First-principles data

Compound; Case; Theory; Remark; Result
amorphous oxide of Ga and Zn in the atomic ratio 1:1; "Zn atom (bonded to 4 O; 3.87 Å from the defect) at interstitial H (charge -1; as a hydroxyl; nearest metals Zn at 2.3 Å, Zn at 2.4 Å, Ga at 2.6 Å, Zn at 2.9 Å and Ga at 2.9 Å)"; r²SCAN; "such values missed their lab check; a learned potential made the glass; metals trap two of the electrons; includes a lasting rearrangement of the glass"; "quadrupole coupling C_Q of ⁶⁷Zn 12.9 MHz; field-gradient asymmetry η 0.35"
inward diffusion of F at the Si-terminated C49-TiSi2(021) surface; axes a < c < b, 1.2 F atoms/nm², from its most stable site on the surface to that up to 2.37 Å deep; RPBE on rescaled rev-vdW-DF2 geometries; "not checked against measurements; the real surface would probably be partly covered by its own adatoms"; overall barrier (without zero-point energy) 3.33 eV